First-principles data

Compound  Symmetry  Functional  net spin moment [μB/atom]
CaN6  Fddd  r2SCAN  0.0